First-principles data

Task: estimate the r2SCAN result for itsiite (Ba2CaSi4B2O14).
Answer: absolute value of eQV_zz/h at the calcium nucleus 3.36 MHz, highest Ca NQR frequency 0.719 MHz, main component Vzz of the EFG tensor at Si -2.92 ×10²¹ V/m², EFG asymmetry parameter η at the Si site 0.66, main component Vzz of the EFG tensor at B 0.33 ×10²¹ V/m² and EFG asymmetry parameter η at the B site 0.61

Q: What does r2SCAN give for TiTa2Rh5 in Pbam?
A: The absolute value of eQV_zz/h at the tantalum nucleus is 251 MHz and the highest Ta NQR frequency is 53.7 MHz.

Task: estimate the r2SCAN result for La2Cu3InSn4 in P-4m2.
Answer: absolute value of eQV_zz/h at the indium nucleus 123 MHz and highest In NQR frequency 20.6 MHz

Task: estimate the r2SCAN+rVV10 result for KLiZn2Cl6 in C2/c.
Answer: absolute value of eQV_zz/h at the lithium nucleus 0.070 MHz, highest Li NQR frequency 0.036 MHz, main component Vzz of the EFG tensor at Zn -2.75 ×10²¹ V/m², EFG asymmetry parameter η at the Zn site 0.86, absolute value of eQV_zz/h at the zinc nucleus 8.13 MHz and highest Zn NQR frequency 2.20 MHz

Task: estimate the r2SCAN result for Pd3ZnAl2 in P4/mmm.
Answer: absolute value of eQV_zz/h at the aluminum nucleus 0.176 MHz and highest Al NQR frequency 0.053 MHz

Q: What does r2SCAN+rVV10 give for Mg2AuAlSe4 in I-42m?
A: The absolute value of eQV_zz/h at the aluminum nucleus is 0.872 MHz, the highest Al NQR frequency is 0.262 MHz, the main component Vzz of the EFG tensor at Se is 10.1 ×10²¹ V/m² and the EFG asymmetry parameter η at the Se site is 0.76.

Task: estimate the r2SCAN+U result for Ba2NbVO6 in I4/mmm.
Answer: absolute value of eQV_zz/h at the niobium nucleus 26.7 MHz, highest Nb NQR frequency 4.45 MHz, main component Vzz of the EFG tensor at V -7.46 ×10²¹ V/m², EFG asymmetry parameter η at the V site 0.00, absolute value of eQV_zz/h at the vanadium nucleus 9.38 MHz and highest V NQR frequency 2.01 MHz

Q: What does r2SCAN give for ScCoRuP2 in I-4m2?
A: The absolute value of eQV_zz/h at the cobalt nucleus is 18.3 MHz, the highest Co NQR frequency is 3.93 MHz, the main component Vzz of the EFG tensor at Ru is 0.13 ×10²¹ V/m², the EFG asymmetry parameter η at the Ru site is 0.00, the absolute value of eQV_zz/h at the ruthenium nucleus is 1.44 MHz and the highest Ru NQR frequency is 0.432 MHz.

Task: estimate the r2SCAN result for BaAu(HF2)F4 in P-1.
Answer: absolute value of eQV_zz/h at the hydrogen nucleus 0.046 MHz and highest H NQR frequency 0.035 MHz

Task: estimate the r2SCAN result for BaMgPdAl in R3m.
Answer: absolute value of eQV_zz/h at the magnesium nucleus 13.5 MHz, highest Mg NQR frequency 4.05 MHz, main component Vzz of the EFG tensor at Pd 3.79 ×10²¹ V/m², EFG asymmetry parameter η at the Pd site 0.00, absolute value of eQV_zz/h at the palladium nucleus 60.5 MHz and highest Pd NQR frequency 18.2 MHz

Task: estimate the r2SCAN result for ZrCoRhSi2 in I-4m2.
Answer: absolute value of eQV_zz/h at the cobalt nucleus 4.95 MHz, highest Co NQR frequency 1.00 MHz, main component Vzz of the EFG tensor at Rh 1.49 ×10²¹ V/m², EFG asymmetry parameter η at the Rh site 0.03, main component Vzz of the EFG tensor at Si -0.78 ×10²¹ V/m² and EFG asymmetry parameter η at the Si site 0.80

Q: What does r2SCAN+rVV10 give for K2InSn2Cl7 in Imm2?
A: The absolute value of eQV_zz/h at the indium nucleus is 21.3 MHz, the highest In NQR frequency is 3.43 MHz, the main component Vzz of the EFG tensor at Sn is -13.9 ×10²¹ V/m² and the EFG asymmetry parameter η at the Sn site is 0.06.